First-principles data

Ag3GeF7 (R3m), -3% uniaxial strain along [11-20]
functional: DFT (PBEsol)
V/N: 12.9 Å3/atom